Relaxed structures from a DFT study of SiH3 adsorbed on Si-terminated tetragonal WSi2(112) precovered with 7.2 Si per nm²

They can include metastable forms and reference structures, such as a clean host or a free molecule. Learned potentials proposed many of the starting structures, and made any amorphous part.

A slab (H3Si70W24), relaxed in rev-vdW-DF2 with the first 48 atoms held:
97
Lattice="12.8777 0 0 -3.2607 9.6582 0 0 0 25" pbc="T T F"
Si 3.079 3.092 6
Si 9.518 3.092 6
Si -0.154 6.311 6
Si 6.285 6.311 6
Si 3.051 9.531 6
Si 9.49 9.531 6
Si 5.51 2.3 6.67
Si 11.949 2.3 6.67
Si 2.276 5.519 6.67
Si 8.715 5.519 6.67
Si -0.957 8.739 6.67
Si 5.482 8.739 6.67
W 1.479 1.485 7.322
W 7.918 1.485 7.322
W 4.685 4.705 7.322
W 11.124 4.705 7.322
W 1.451 7.924 7.322
W 7.89 7.924 7.322
Si 3.887 0.671 7.973
Si 10.326 0.671 7.973
Si 0.654 3.89 7.973
Si 7.093 3.89 7.973
Si 3.86 7.109 7.973
Si 10.299 7.109 7.973
Si 3.085 3.098 8.643
Si 9.524 3.098 8.643
Si -0.148 6.317 8.643
Si 6.29 6.317 8.643
Si 3.057 9.537 8.643
Si 9.496 9.537 8.643
W 5.493 2.283 9.294
W 11.932 2.283 9.294
W 2.26 5.503 9.294
W 8.699 5.503 9.294
W -0.973 8.722 9.294
W 5.465 8.722 9.294
Si 1.462 1.468 9.946
Si 7.901 1.468 9.946
Si 4.668 4.688 9.946
Si 11.107 4.688 9.946
Si 1.435 7.907 9.946
Si 7.874 7.907 9.946
Si 3.893 0.676 10.616
Si 10.332 0.676 10.616
Si 0.66 3.896 10.616
Si 7.099 3.896 10.616
Si 3.866 7.115 10.616
Si 10.304 7.115 10.616
W 3.049 3.098 11.305
W 9.498 3.099 11.288
W -0.144 6.31 11.339
W 6.29 6.305 11.283
W 3.052 9.521 11.327
W 9.494 9.516 11.311
Si 5.488 2.287 11.913
Si 11.925 2.293 11.903
Si -0.968 8.706 11.947
Si 2.254 5.518 12.009
Si 8.706 5.491 11.978
Si 5.462 8.715 11.964
Si 4.659 4.691 12.548
Si 1.465 1.467 12.552
Si 7.907 1.47 12.578
Si 11.095 4.668 12.572
Si 1.501 7.92 12.642
Si 7.893 7.916 12.579
W 10.345 0.732 13.148
W 3.891 0.739 13.189
W 0.615 3.88 13.22
W 7.06 3.898 13.192
W 3.969 7.086 13.233
W 10.348 7.116 13.261
Si 6.305 6.249 13.821
Si 3.012 3.118 13.903
Si 9.422 3.07 13.92
Si -0.17 6.235 13.901
Si 9.534 9.476 13.912
Si 3.03 9.57 14.012
Si 12 2.128 14.462
Si 5.551 2.272 14.503
Si -0.692 8.599 14.599
Si 5.884 8.627 14.692
Si 10.478 5.087 15.001
Si 3.92 5.175 15.025
Si 1.792 1.242 15.119
Si 8.033 7.579 15.134
Si 8.275 1.156 15.179
Si 8.052 5.124 15.297
Si 1.456 5.008 15.413
Si 2.877 7.772 15.505
Si 5.959 4.064 15.921
Si -0.535 3.81 16.004
Si 0.636 7.212 16.038
H 5.403 7.159 17.483
Si 4.086 7.869 17.537
H 4.295 9.268 18.02
H 3.222 7.159 18.538

A slab (H3Si70W24), relaxed in rev-vdW-DF2 with the first 48 atoms held:
97
Lattice="12.8777 0 0 -3.2607 9.6582 0 0 0 25" pbc="T T F"
Si 3.079 3.092 6
Si 9.518 3.092 6
Si -0.154 6.311 6
Si 6.285 6.311 6
Si 3.051 9.531 6
Si 9.49 9.531 6
Si 5.51 2.3 6.67
Si 11.949 2.3 6.67
Si 2.276 5.519 6.67
Si 8.715 5.519 6.67
Si -0.957 8.739 6.67
Si 5.482 8.739 6.67
W 1.479 1.485 7.322
W 7.918 1.485 7.322
W 4.685 4.705 7.322
W 11.124 4.705 7.322
W 1.451 7.924 7.322
W 7.89 7.924 7.322
Si 3.887 0.671 7.973
Si 10.326 0.671 7.973
Si 0.654 3.89 7.973
Si 7.093 3.89 7.973
Si 3.86 7.109 7.973
Si 10.299 7.109 7.973
Si 3.085 3.098 8.643
Si 9.524 3.098 8.643
Si -0.148 6.317 8.643
Si 6.29 6.317 8.643
Si 3.057 9.537 8.643
Si 9.496 9.537 8.643
W 5.493 2.283 9.294
W 11.932 2.283 9.294
W 2.26 5.503 9.294
W 8.699 5.503 9.294
W -0.973 8.722 9.294
W 5.465 8.722 9.294
Si 1.462 1.468 9.946
Si 7.901 1.468 9.946
Si 4.668 4.688 9.946
Si 11.107 4.688 9.946
Si 1.435 7.907 9.946
Si 7.874 7.907 9.946
Si 3.893 0.676 10.616
Si 10.332 0.676 10.616
Si 0.66 3.896 10.616
Si 7.099 3.896 10.616
Si 3.866 7.115 10.616
Si 10.304 7.115 10.616
W 3.069 3.077 11.309
W 9.501 3.092 11.294
W -0.162 6.304 11.287
W 6.288 6.31 11.283
W 3.05 9.517 11.318
W 9.487 9.54 11.308
Si 5.471 2.247 11.927
Si 2.295 5.51 11.937
Si 11.957 2.322 11.952
Si 8.675 5.492 11.978
Si -0.991 8.699 11.989
Si 5.467 8.732 11.979
Si 7.903 1.466 12.54
Si 1.489 1.496 12.574
Si 4.653 4.663 12.595
Si 11.106 4.693 12.554
Si 1.477 7.905 12.56
Si 7.858 7.931 12.555
W 10.36 0.768 13.2
W 7.058 3.848 13.234
W 0.679 3.989 13.231
W 3.935 7.08 13.191
W 3.897 0.614 13.264
W 10.262 7.127 13.27
Si 9.51 3.144 13.842
Si -0.229 6.338 13.818
Si 6.262 6.257 13.832
Si 9.467 9.486 13.835
Si 2.988 3.07 13.975
Si 3.068 9.513 13.974
Si 5.298 2.433 14.514
Si 12.152 2.091 14.646
Si 2.202 5.656 14.63
Si -1.097 8.588 14.901
Si 6.203 8.74 14.852
Si 7.949 1.605 14.997
Si 10.393 5.12 14.998
Si 8.147 7.396 15.108
Si 1.174 7.959 15.123
Si 1.67 1.224 15.175
Si 8.04 5.033 15.355
Si -0.416 4.149 15.608
Si 4.273 5.969 15.586
Si 4.082 8.324 15.878
Si 5.932 4.139 15.974
H 1.985 3.756 17.672
Si 0.652 4.428 17.681
H 0.815 5.885 17.97
H -0.216 3.818 18.735

A slab (H3Si70W24), relaxed in rev-vdW-DF2 with the first 48 atoms held:
97
Lattice="12.8777 0 0 -3.2607 9.6582 0 0 0 25" pbc="T T F"
Si 3.079 3.092 6
Si 9.518 3.092 6
Si -0.154 6.311 6
Si 6.285 6.311 6
Si 3.051 9.531 6
Si 9.49 9.531 6
Si 5.51 2.3 6.67
Si 11.949 2.3 6.67
Si 2.276 5.519 6.67
Si 8.715 5.519 6.67
Si -0.957 8.739 6.67
Si 5.482 8.739 6.67
W 1.479 1.485 7.322
W 7.918 1.485 7.322
W 4.685 4.705 7.322
W 11.124 4.705 7.322
W 1.451 7.924 7.322
W 7.89 7.924 7.322
Si 3.887 0.671 7.973
Si 10.326 0.671 7.973
Si 0.654 3.89 7.973
Si 7.093 3.89 7.973
Si 3.86 7.109 7.973
Si 10.299 7.109 7.973
Si 3.085 3.098 8.643
Si 9.524 3.098 8.643
Si -0.148 6.317 8.643
Si 6.29 6.317 8.643
Si 3.057 9.537 8.643
Si 9.496 9.537 8.643
W 5.493 2.283 9.294
W 11.932 2.283 9.294
W 2.26 5.503 9.294
W 8.699 5.503 9.294
W -0.973 8.722 9.294
W 5.465 8.722 9.294
Si 1.462 1.468 9.946
Si 7.901 1.468 9.946
Si 4.668 4.688 9.946
Si 11.107 4.688 9.946
Si 1.435 7.907 9.946
Si 7.874 7.907 9.946
Si 3.893 0.676 10.616
Si 10.332 0.676 10.616
Si 0.66 3.896 10.616
Si 7.099 3.896 10.616
Si 3.866 7.115 10.616
Si 10.304 7.115 10.616
W 3.069 3.077 11.309
W 9.501 3.092 11.294
W -0.162 6.304 11.287
W 6.288 6.311 11.283
W 3.049 9.518 11.318
W 9.487 9.54 11.308
Si 5.47 2.248 11.927
Si 2.294 5.51 11.936
Si 11.957 2.322 11.953
Si 8.676 5.492 11.978
Si -0.991 8.698 11.989
Si 5.467 8.733 11.979
Si 7.903 1.466 12.54
Si 1.489 1.496 12.574
Si 4.653 4.663 12.595
Si 11.106 4.693 12.554
Si 1.477 7.905 12.561
Si 7.858 7.931 12.555
W 10.36 0.768 13.201
W 7.058 3.848 13.234
W 0.679 3.989 13.23
W 3.934 7.079 13.191
W 3.897 0.614 13.264
W 10.262 7.127 13.27
Si 9.509 3.144 13.843
Si -0.229 6.338 13.818
Si 6.261 6.256 13.832
Si 9.467 9.486 13.834
Si 2.989 3.069 13.974
Si 3.069 9.514 13.974
Si 5.298 2.432 14.514
Si 12.154 2.091 14.647
Si 2.203 5.656 14.63
Si -1.098 8.586 14.902
Si 6.206 8.74 14.854
Si 7.952 1.603 14.997
Si 10.395 5.12 14.998
Si 8.148 7.392 15.106
Si 1.174 7.958 15.123
Si 1.67 1.222 15.175
Si 8.042 5.03 15.356
Si -0.414 4.15 15.608
Si 4.274 5.969 15.585
Si 4.083 8.324 15.876
Si 5.934 4.137 15.975
H 1.989 3.761 17.667
Si 0.658 4.438 17.678
H 0.826 5.895 17.958
H -0.208 3.835 18.736

A slab (H3Si70W24), relaxed in rev-vdW-DF2 with the first 48 atoms held:
97
Lattice="12.8777 0 0 -3.2607 9.6582 0 0 0 25" pbc="T T F"
Si 3.079 3.092 6
Si 9.518 3.092 6
Si -0.154 6.311 6
Si 6.285 6.311 6
Si 3.051 9.531 6
Si 9.49 9.531 6
Si 5.51 2.3 6.67
Si 11.949 2.3 6.67
Si 2.276 5.519 6.67
Si 8.715 5.519 6.67
Si -0.957 8.739 6.67
Si 5.482 8.739 6.67
W 1.479 1.485 7.322
W 7.918 1.485 7.322
W 4.685 4.705 7.322
W 11.124 4.705 7.322
W 1.451 7.924 7.322
W 7.89 7.924 7.322
Si 3.887 0.671 7.973
Si 10.326 0.671 7.973
Si 0.654 3.89 7.973
Si 7.093 3.89 7.973
Si 3.86 7.109 7.973
Si 10.299 7.109 7.973
Si 3.085 3.098 8.643
Si 9.524 3.098 8.643
Si -0.148 6.317 8.643
Si 6.29 6.317 8.643
Si 3.057 9.537 8.643
Si 9.496 9.537 8.643
W 5.493 2.283 9.294
W 11.932 2.283 9.294
W 2.26 5.503 9.294
W 8.699 5.503 9.294
W -0.973 8.722 9.294
W 5.465 8.722 9.294
Si 1.462 1.468 9.946
Si 7.901 1.468 9.946
Si 4.668 4.688 9.946
Si 11.107 4.688 9.946
Si 1.435 7.907 9.946
Si 7.874 7.907 9.946
Si 3.893 0.676 10.616
Si 10.332 0.676 10.616
Si 0.66 3.896 10.616
Si 7.099 3.896 10.616
Si 3.866 7.115 10.616
Si 10.304 7.115 10.616
W 3.078 3.073 11.318
W 9.511 3.092 11.283
W -0.159 6.306 11.274
W 6.288 6.307 11.28
W 3.034 9.536 11.296
W 9.485 9.523 11.304
Si 5.472 2.27 11.962
Si 11.955 2.307 11.957
Si 2.262 5.512 12.033
Si 8.689 5.488 11.987
Si -0.974 8.692 11.995
Si 5.483 8.746 11.962
Si 7.912 1.49 12.519
Si 11.125 4.692 12.539
Si 1.469 1.473 12.569
Si 4.641 4.693 12.628
Si 1.485 7.878 12.574
Si 7.877 7.907 12.565
W 10.345 0.764 13.185
W 0.645 3.902 13.189
W 7.07 3.868 13.219
W 3.968 7.142 13.155
W 10.327 7.105 13.228
W 3.894 0.635 13.292
Si 6.279 6.279 13.835
Si 3.1 3.031 13.889
Si 9.494 3.143 13.872
Si -0.1 6.266 13.854
Si 9.432 9.447 13.862
Si 3.065 9.514 13.897
Si 5.496 2.28 14.649
Si 12.132 2.143 14.68
Si 5.836 8.697 14.747
Si -1.21 8.589 14.909
Si 7.949 1.545 15.035
Si 10.327 5.191 14.955
Si 1.515 1.184 15.131
Si 8.004 7.6 15.117
Si 1.118 8.134 15.057
Si 3.776 5.803 15.266
Si 7.944 5.146 15.426
Si 1.956 4.322 15.607
Si -0.433 4.246 15.662
Si 5.745 4.344 15.72
Si 3.657 8.122 15.846
H 3.621 1.837 17.087
Si 2.677 2.953 17.419
H 1.506 2.415 18.172
H 3.416 3.914 18.311
